Q: What does r2SCAN+rVV10//rev-vdW-DF2 give for the reaction CH3N(C)CH3* → CH3N(C)CH2* + H* on Al/Co-terminated CoAl(110) (remark: the same calculation in rev-vdW-DF2 missed its lab check; the slab's lower magnetic state isn't used)?
A: The E_TS − E_IS, with the adsorbed reactant as initial state is 1.38 eV.

Task: estimate the r2SCAN+rVV10//rev-vdW-DF2 result for dissociation of adsorbed CH₂OH into HCHO* and H* on Si-terminated Mo₅Si₃(110) (remark: the same calculation in rev-vdW-DF2 missed its lab check).
Answer: E_TS − E_IS, with the adsorbed reactant as initial state 0.78 eV